Simulation summary

[r²SCAN on HSE06 geometries] bixbyite In2O3, Sn incorporated on the In sublattice adjacent to an O interstitial, charge 0, spin 1/2, on the In site with 6 O at a mean 2.19 Å, about C1 symmetry, nucleus: In with 6 O at 2.13 to 2.31 Å, 3.17 Å from the atom with the most spin (remark: this charge is never the stable one; the isotropic part lacks core polarization): isotropic ¹¹⁵In hyperfine coupling a = -59.7 MHz, axial ¹¹⁵In hyperfine coupling b (A∥ = a + 2b) = -1.32 MHz